Simulation summary

formula  space group  system  theory  remark  me* [mₑ]
PbTiO3  Pm-3m  on the lattice of PbZrO3  GGA-PBE  doubtful  0.79